Simulation summary

r²SCAN+rVV10 gives a surface Cl atom (bonded to O of the adsorbate; 0.6 Å above the adsorbate-free surface's top heavy atom) beside reacted O3 (turned into ClO3 (with Cl from the slab, on Si)) on α-cristobalite SiO2(101) at a surface chlorine coverage of 4.9 nm⁻² (coverage 0.61 × 10¹⁴ cm⁻²) (remark: other products may be lower) a Cl(surface)-O(adsorbate) bond distance of 1.82 Å.